Simulation summary

Formula & Case & Functional & Remark & Net Bader charge on the adsorbate [e] & Work function change on adsorption [eV] & Highest harmonic wavenumber of the adsorbate [cm-1] \\
\hline
adsorbed HI on Al-terminated RuAl(100) carrying 13.0 pre-adsorbed O per nm² & A = 1.07 nm² & rev-vdW-DF2 & the surface itself rearranges; the layer rearranges into a lower form than its reference; the layer has a lower arrangement that the search missed; may include a further rebuilding of the surface & 0.03 & -0.15 & 2168 \\